DFT results

crystal, symmetry, theory, remark, "E_mix (ref. AsS₅F and AsSe₅F, both P1) [meV atom⁻¹]"
AsSe2S3F, P1, DFT-LDA, doubtful: it includes the strain energy of another functional's geometry, 12.96
As1 F1 S1 Se4, #1, rVV10, doubtful: the cell and its end members may not have kept one structure, 12.36